Calculated properties

Task: estimate the transition-state theory on r2SCAN+rVV10 result for the reaction Si-O + HCl → Si-Cl + H-O of one molecule with one Si-O bond in BPSG oxide with atomic ratios B/Si = 3/14 and P/Si = 2/14 (simulation cell Si28B6P4O75) (attack on Si bonded to 4 O, cleaving one typical 1.61 Å bond to O that bridges 2 Si at 147°) (remark: not checked against measurements; the glass is a bond-switching model; the highest of 2 saddles; rough, as the saddle's unstable mode wasn't resolved; no tunnelling or back reaction).
Answer: log10 of the pre-exponential factor in s⁻¹ at 900 °C, including the zero-point contribution 11.5

Task: estimate the r2SCAN result for a Ga atom (bonded to 5 O; 3.63 Å from the defect) at an O vacancy holding one H (charge -1; as H on metal; the missing O was bonded to 3 Ga; nearest metals Ga at 2.0 Å, Ga at 2.0 Å, Ga at 2.6 Å, In at 3.2 Å and Ga at 3.3 Å) in In-Ga-O in the amorphous phase (In:Ga at. ratio 1:2) (remark: not checked against measurements; a learned potential made the glass; metals trap two of the electrons, and in HSE06 such forms are almost never as stable as charge +1; without the cell's charged background, about 0.2 eV higher per unit of positive charge; with the core hole its sign may differ).
Answer: Ga 1s XPS binding energy shift (initial-state approximation) referenced to the mean of all Ga sites in the defect-free film 0.20 eV and ΔEB(Ga 1s, initial state) with respect to the same site in the defect-free cell -0.07 eV

Q: What does binary-encounter-Bethe (BEB) theory on G0W0 levels//ωB97X-D3(BJ) give for gaseous Zr(NEtMe)2 (name: bis(ethylmethylamido)zirconium) (remark: not checked against measurements; a ground state's spin is unsure; spin-contaminated)?
A: The electron-impact total ionization cross section (TICS) at 50 eV is 29.5 Å², the electron-impact total ionization cross section (TICS) at 70 eV is 30.4 Å², the electron-impact total ionization cross section (TICS) at 100 eV is 29.1 Å², the electron-impact total ionization cross section (TICS) at 200 eV is 22.6 Å², the electron-impact total ionization cross section (TICS) at 500 eV is 13.0 Å² and the electron-impact total ionization cross section (TICS) at 1000 eV is 7.86 Å².

Q: What does LAK + defect scattering theory give for interstitial Cl next to a vacancy of Y in Al3Y [P63/mmc] (remark: not checked against measurements; another form may be the real one)?
A: The Δρ0,avg/c in the dilute limit is 53.2 μΩ cm per at.%.

Task: estimate the DD-r2SCAN + one-dimensional multiphonon theory with HSE06 coupling result for N on O's site next to Ta on Hf's site in monoclinic HfO2 [P21/c] (on the O site with 3 Hf neighbours at a mean 2.08 Å, net spin 1 μB at charge +3 and 0 μB at charge +2, in a metastable form at charge +2) (remark: one charge is never the lowest (negative U); the pair isn't bound at some charges; the host also self-traps holes; the repulsion is overstated; such values missed their lab check badly, and real capture can be far faster).
Answer: σp(T = 300 K) for direct multiphonon capture of a hole at a defect of charge +2 1.3e-21 cm²

Task: estimate the r2SCAN+rVV10 result for an α-In2Se3-type monolayer of Ga2S2Se (S-Ga-Se-Ga-S from the bottom) (uniform polarization reversal at fixed lattice, at the transition state) (remark: not checked against measurements).
Answer: longest Ga–Se contact around Ga in 6-fold coordination 3.27 angstrom

Q: What does r2SCAN on r2SCAN+rVV10 geometries give for a C atom (bonded to 2 H, C and Si) of intact adsorbed Si(nPr)Cl3 on TiO2(001) (anatase, hydroxylated, terminal OH at 4.7 nm⁻²) (at a coverage of 0.78/nm²) (remark: the real surface's full reconstruction is left out)?
A: The ground-state Bader charge of C is -0.71 e, the Bader charge of C with the core hole (hole charge included) is -1.38 e and the increase in the adsorbate's Bader electron population with the core hole (an overestimate of the charge transfer) is 0.15.

Task: estimate the B2GP-PLYP-D3(BJ)//ωB97X-D3(BJ) result for gaseous CrF5 (name: chromium pentafluoride) (remark: not checked against measurements; this method's vertical and adiabatic electronic energies are in an impossible order, so at least one is poor).
Answer: vertical IE 11.44 eV

Q: What does rev-vdW-DF2 give for an ordered monolayer of the phosphonic acid C12H27O3P (R-PO(OH)2 → RPO3* + H2, R = dodecyl) on bare NiAl(110) (3.46 molecules per nm², 2 per cell) (remark: the molecules pull a cation off the surface, and may etch it)?
A: The tail gauche bond count is 0 per cell, the average number of bonds to the surface is 3.5 per molecule, the average O–Al bond length (molecule–surface) is 1.83 angstrom and the molecule–substrate bond length d(O–Ni) is 2.18 angstrom.

Task: estimate the HSE06 on r2SCAN geometries result for an O atom (neighbours Ga at 1.91 Å (which has 3 O), Ga at 1.92 Å (4 O), Zn at 2.03 Å (5 O), Zn at 2.07 Å (4 O); 3.08 Å from the defect) at an O vacancy holding one H (charge 0; as H on metal; the missing O was bonded to 3 Ga; nearest metals Ga at 1.7 Å, Ga at 1.9 Å, Ga at 2.3 Å, Zn at 3.4 Å and Zn at 3.7 Å) in Ga-Zn-O in the amorphous phase (Ga:Zn at. ratio 1:2) (remark: a learned potential made the glass; it may ionize in a larger cell; this form is never the stable one in HSE06).
Answer: s-orbital spin population in the atom's PAW sphere 0.011 electrons and spin-up minus spin-down p occupancy of the atom's PAW sphere 0.025 electrons

Q: What does HISS give for the vacancy-H pair (Va_{As}–H_{i}) in As1 Ga1 (total magnetization 0 μB (charge 0) and 1 μB (charge -1), defect in a metastable atomic configuration at charges 0 and -1) (remark: one charge is never the lowest (negative U); from an extrapolated curve; such values missed their lab check)?
A: The Franck–Condon shift dFC in charge state -1, from the geometry of charge state 0 is 0.51 eV and the SHR in charge state -1, from the geometry of charge state 0 is 36.

Q: What does BEEF-vdW + harmonic transition-state theory on rescaled rev-vdW-DF2 geometries and vibrations give for near-surface diffusion of O deeper into Si/Ti-terminated Ti5Si3(0001) (4.2 at./nm² of adsorbed O (2 per simulation cell), surface-to-subsurface migration of the weakest-bound atom between its most stable sites, final depth up to 2.15 Å, others as surface spectators) (remark: not checked against measurements; the saddle leads to a state with another adatom moved)?
A: The log₁₀(k/s⁻¹) at 200 °C is -0.3, the log₁₀(k/s⁻¹) at 300 °C is 2.0 and the log₁₀(k/s⁻¹) at 400 °C is 3.6.